Calculated properties

PBEsol run on SnGeSeTe (No. 8), (010) facet, 10.4 Å thick film finished: nearest-neighbor distance averaged over all atoms = 2.688 Å, separation of the film's two opposite outermost atomic planes = 8.632 Å, shortest nearest-neighbor distance = 2.616 Å
PBE+D3(BJ) run on AlGaMgS₄ (No. 160), 2D sheet, 2-layer-thick film finished: nearest-neighbor distance averaged over all atoms = 2.332 Å, distance between the outermost atomic planes = 21.12 Å, mean spacing of neighbouring layers = 11.87 Å
PBE+D3(BJ) run on Bi₂Sb₄Te₉ (No. 12), 2D sheet, 2-layer-thick film finished: nearest-neighbor distance averaged over all atoms = 3.031 Å, distance between the outermost atomic planes = 17.59 Å, mean spacing of neighbouring layers = 10.10 Å
PBE run on TiAu₃ (No. 139), (100) facet, 4.3 Å thick film finished: nearest-neighbor distance averaged over all atoms = 2.737 Å, separation of the film's two opposite outermost atomic planes = 2.875 Å, shortest nearest-neighbor distance = 2.730 Å
PBE+D3(BJ) run on MoSSe (No. 186), 2D sheet, 3-layer-thick film finished: nearest-neighbor distance averaged over all atoms = 2.445 Å, distance between the outermost atomic planes = 15.68 Å, mean spacing of neighbouring layers = 6.216 Å
PBEsol run on GeSiO₄ (No. 65), (010) facet, 12.3 Å thick film finished: nearest-neighbor distance averaged over all atoms = 1.797 Å, separation of the film's two opposite outermost atomic planes = 11.63 Å, shortest nearest-neighbor distance = 1.699 Å
rev-vdW-DF2 run on GeSb₂S₂Te₂ (No. 160), 2D sheet, layer number N = 1 finished: nearest-neighbor distance averaged over all atoms = 2.802 Å, distance between the outermost atomic planes = 10.75 Å, lattice parameter a = 4.047 Å
r2SCAN run on Al₅PAs₃Sb (No. 8), (010) facet, 4.1 Å thick film finished: nearest-neighbor distance averaged over all atoms = 2.374 Å, separation of the film's two opposite outermost atomic planes = 3.392 Å, shortest nearest-neighbor distance = 2.281 Å